Simulation summary

Neutral tantalum on the niobium site (site 1 of 2) in TiTa3Nb2C3 (space group #156) (vs. pure elements, 36 atoms/cell) was studied in r2SCAN+D3(BJ)-ATM, where its formation energy E_f equals -0.2 eV.
A neutral vacant chromium site in VCrMnSi (space group #216) (vs. pure elements, 32 atoms/cell) was studied in PET-OMat-S (machine-learned potential), where its formation energy E_f equals 1.2 eV.